DFT results

As2 In3 N1 (100) (space group I-4m2), 6.1 Å film by DFT-PBEsol -> vacuum work function 4.6 eV
r-TiAl2 (001), 6.0 Å film by DFT-PBEsol -> vacuum work function 4.3 eV
Ag2 Sc1 (001) (space group I4/mmm), 9.0 Å film by DFT-PBE -> vacuum work function 4.4 eV
NbW2 (space group I4/mmm), (001) surface, 4.8 Å film by DFT-PBEsol -> vacuum work function 4.1 eV
C1 N2 Ti3 (001) (space group Immm), 18.2 Å film by DFT-PBE -> vacuum work function 3.0 eV
Mo2 Nb1, (10-10)-oriented film, about 12 Å thick ({211} on the underlying cubic axes) by DFT-r2SCAN -> vacuum work function 3.9 eV
Pt1 S2 Se2 Zr1, Cl(Se) (next to 1 Pt and 2 Zr) in a sheet, 25% Cl by DFT-r2SCAN (remark: doubtful) -> vacuum work function 6.0 eV
C1 Ge1 Si1 Sn1 (11-20) (space group P3m1), 5.6 Å film by DFT-PBE -> vacuum work function 5.0 eV
B2 Ir2 Zn1 (101) (space group I4/mmm), 11.5 Å film by LAK -> vacuum work function 4.5 eV
Co3 Si2 (11-20) (space group P-6m2), 7.5 Å film by DFT (LDA) -> vacuum work function 5.2 eV
Fe1 Se1 Te1 (100) (space group Pmn2_1), 3.8 Å film by DFT-PBEsol (remark: doubtful) -> vacuum work function 4.8 eV
TaSiC2 (space group P3m1), (11-20) surface, 8.0 Å film by DFT-PBE -> vacuum work function 4.1 eV